DFT results

r2SCAN meta-GGA run on hexagonal ZnSe finished: energy relative to zinc blende = 4.17 meV/atom